Calculated properties

According to rev-vdW-DF2, Ge₂HfSe₂Te₂ (space group C2/m) has a formation energy of -0.38 eV/atom.
At the RPA@r²SCAN level, NbW₂S₃Se₃ (space group P3m1) shows a formation energy of -0.87 eV/atom.